Simulation summary

Ti2Pt2GeSi (P-4m2) | PW91 | elastic Debye temperature θD: 333.8 K
Li₂Be₂CSe (P4mm, #99) | RPBE | hole effective mass mh* harmonically averaged over directions: 0.694 m₀